{"formula": "EuMnSbF", "sg": "#129", "xc": "DFT-HSE06", "calculated least direct gap [eV]": 1.36}